CCSD(T) with measured sublimation enthalpies predicts that the reaction MoCp(CO)2(NO)(g) → Mo(s) + 1/2 C2H4(g) + C2H2(g) + HCN(g) + 3 CO(g) has a reaction enthalpy at 298 K of 2.71 eV. B3LYP-D4/C-PCM predicts that the third transition state in the aqueous cleavage of the Si-N bond of Si(NH2)3-N(SiH3)2 (a cluster model of silicon nitride) by HF with acetic acid (3 further explicit waters, etchant at 1 mol/L, its parts already together, associative path; at this point: Si-O forms) has a Si-N bond distance (bond to the leaving group) of 1.759 Å, a magnitude of the imaginary vibrational frequency of 86 cm⁻¹, a forming Si–O bond distance of 2.633 Å and an entering group–reaction centre–leaving group angle of 170 °. r2SCAN+rVV10 gives a single Ru adatom at a B step (with a triangular microfacet) of Ru(0001), with Si in every third edge site (remark: functionals disagree on its spin; the slab's magnetism may be an artefact; the added element's arrangement is assumed) an adsorption energy difference between the foot of the step and the terrace (step minus terrace, negative if the step is favored) of -0.529 eV. LAK on r2SCAN geometries predicts that an O atom (bonded to 3 Ga; 2.53 Å from the defect) at an O vacancy holding two H (charge +2; as one H on metal and a hydroxyl; the missing O was bonded to 1 In and 2 Ga; nearest metals Ga at 1.6 Å, In at 2.1 Å, Ga at 2.7 Å, Ga at 3.0 Å and In at 3.2 Å) in amorphous In-Ga oxide (In:Ga = 1:1) (remark: such values missed their lab check; a learned potential made the glass) has a ¹⁷O NMR quadrupolar coupling parameter C_Q of 4.29 MHz. HSE06 on r2SCAN geometries predicts that an In atom (bonded to 5 O; 3.35 Å from the defect) at interstitial H (charge -1; as a hydroxyl; nearest metals Ga at 2.7 Å, In at 2.8 Å, In at 2.8 Å, Zn at 2.9 Å and In at 2.9 Å) in InGaZnO4 with an amorphous structure (remark: such values missed their lab check, which had only other elements; a learned potential made the glass; it may ionize in a larger cell; metals trap two of the electrons, and in HSE06 such forms are almost never as stable as charge +1) has a C_Q(¹¹⁵In) of -248 MHz. ωB97M-V//ωB97X-D3(BJ) predicts that the gas-phase dissociative ionization e⁻ + GeMe3(OSiMe3) → GeMe3 + OSiMe3⁺ (rearranged) + 2 e⁻ (remark: not checked against measurements) has a thermochemical threshold at 0 K of 10.73 eV. PBEsol on r2SCAN geometries predicts that Be_Ti substitutional defect in amorphous Ti42C17N41 (site-averaged) (remark: not checked against measurements; a learned potential made the glass; sites were chosen for an easy hop of the host's atom) has a vacancy-mediated migration barrier into an adjacent Ti vacancy of 0.78 eV. r2SCAN+rVV10 predicts that the coincidence interface of NiAl(110) with N-terminated wurtzite AlN(000-1) (domain-matched at 8:11 surface unit cells, 12.4° twist, AlN carrying strains of 3.7% and -2.7%) (remark: the same calculation in r2SCAN missed its lab check; an idealized interface; the partner is strained, as a thick film wouldn't be; a lower structure may exist; depends a little on the partner's thickness) has an interfacial adhesion energy of 3.86 J/m^2. B3LYP-D4/C-PCM predicts that the third transition state in the aqueous cleavage of the Si-Si bond of SiF3-SiH3 (a cluster model of silicon) by OH⁻ (3 further explicit waters, etchant at 1 mol/L, associative path; at this point: Si-Si breaks) has a distance between the central Si and the leaving Si of 3.306 Å and a magnitude of the imaginary vibrational frequency of 133 cm⁻¹. PBE0-D3(BJ)//ωB97X-D3(BJ) predicts that the gas-phase dissociative ionization e⁻ + Si(OEt)3 → Si(OEt)2 + OEt⁺ (rearranged) + 2 e⁻ (remark: not checked against measurements) has a thermochemical threshold at 0 K of 9.16 eV. HSE06 (partly with r2SCAN force constants) + T-matrix and Boltzmann transport predicts that a zinc interstitial defect in rock-salt magnesium oxide (BTE-RTA, T = 300 K, q = +2, n_def = 1e20 cm⁻³, carrier-phonon scattering not included) (remark: the same calculation in r2SCAN missed its lab check on dopants that give free carriers; the defect's scattering is probably a little low) has a frequency at which the cumulative κL reaches 50% of its total of 6.3 THz and a phonon mean free path ℓ at which the normalised accumulated κ is 50% of 23 nm. scalar-relativistic Hartree-Fock predicts that an isolated neutral B–V atom pair (head-on impact, CM-frame energies, lowest electronic state obtained) (remark: not checked against measurements) has a classical turning point at 3000 eV of 0.1854 Å. B3LYP-D4/C-PCM with 12 explicit outer waters predicts that aqueous [Zn(C4H4O6)(OH)(H2O)4]⁻ (octahedral, singlet, ligand bound by 1 carboxyl O, protonated at alcohol O ×2; ligand, in any protonation state: L-tartrate) has an average Zn–O(carboxyl) bond length of 2.143 Å, a ⟨r(Zn–OOH)⟩ of 2.029 Å, a mean bond length ⟨Zn–Ow⟩ of 2.186 Å, a hydrogen-bond number NHB (donor: solute, acceptor: outer waters) of 6 and a nHB accepted from outer-shell waters of 8. scalar-relativistic r2SCAN gives an isolated pair of neutral Zn and In atoms (lowest electronic state found, the interaction energy over the bare nuclei's repulsion) (remark: not checked against measurements) a V(r)/[Z₁Z₂e²/(4πε₀r)] at a separation of 2.2 Å of 4.55e-05, a V(r)/[Z₁Z₂e²/(4πε₀r)] at a separation of 2.4 Å of -1.88e-05 and a V(r)/[Z₁Z₂e²/(4πε₀r)] at a separation of 2.6 Å of -4.7e-05. HSE06 + one-dimensional multiphonon theory gives a hydrogen interstitial defect in wurtzite gallium nitride (N↑ − N↓ equivalent to 1 μB at q = 0 and 0 μB at q = -1) (remark: one charge is never the lowest (negative U); other routes probably dominate; such values missed their lab check badly, and real capture can be far faster) a hole capture cross section by direct multiphonon emission at 300 K for the defect in charge state -1 of 3.8e-21 cm², a hole capture cross section by direct multiphonon emission at 150 K for the defect in charge state -1 of 2.4e-21 cm², a hole capture cross section by direct multiphonon emission at 450 K for the defect in charge state -1 of 9.8e-21 cm², a direct multiphonon rate coefficient for hole capture at T = 300 K into the defect with initial charge q = -1 of 3.8e-14 cm³/s and an Ea(σp) near 300 K, q = -1 before capture of 0.04 eV. r2SCAN with HSE06 band edges predicts that K on C's site in 4H-SiC (space group P63mc) (on the 2b site with 4 Si neighbours at a mean 1.88 Å) (remark: a lower state may be missing; such peaks were too low in GaN) has an emission peak energy for radiative electron capture in charge state +2 of 1.53 eV.